crystal & space group & case & theory & result \\
\hline
AuLa2LiO2Te2 & No. 115 & - & GGA-PBEsol & cell volume per atom 20.9 Å^3/atom \\
AlWO4 & No. 12 & - & HSE06 hybrid DFT & theoretical energy band gap 2.36 eV \\
Ga2TeSe4 & No. 87 & [001] axis strained uniaxially by +1% & DFT-LDA & me* 0.22 m_0 \\
Co3Ir & No. 12 & - & SevenNet-0 (machine-learned potential) & cell volume per atom 11.7 Å^3/atom \\
TiSe2 & No. 160 & under an applied pressure of 0.5 GPa & r2SCAN meta-GGA & density of electronic states g(E) within roughly 0.2 eV on either side of the Fermi level 0.537 states/eV per atom; Fermi-surface average of vF 1.446 10⁵ m/s \\
SnY4SbS2 & No. 10 & - & r2SCAN+SOC & density of electronic states g(E) within roughly 0.2 eV on either side of the Fermi level 0.291 states/eV per atom \\
ordered Mg1.5Hg0.5Au & No. 123 & - & MN15-L & density of electronic states g(E) within roughly 0.2 eV on either side of the Fermi level 0.278 states/eV per atom \\
CuAgSb2O4 & Pmn21 & - & HSE06 hybrid DFT & theoretical Eg (direct) 1.317 eV \\
MoNb2Ge2Si4 & No. 5 & under an applied pressure of 6 GPa & LAK & cell volume per atom 14.6 Å^3/atom \\
Cd2PdY3 & No. 164 & - & r2SCAN meta-GGA & ΔHf -0.55 eV atom⁻¹ \\
β-NbBiO4 & - & under biaxial strain of +1% in the (010) plane, other dimensions fixed & r2SCAN meta-GGA & ΔE vs. the undeformed cell 1.462 meV/atom; average in-plane stress (tensile positive) 2.126 GPa \\
CoFe2B2 & No. 127 & - & PBEsol+SOC & density of electronic states g(E) within roughly 0.2 eV on either side of the Fermi level 0.925 states/eV per atom; highest spin moment of any atom 1.610 Bohr magnetons; largest absolute orbital contribution to an atom's magnetic moment 0.034 Bohr magnetons \\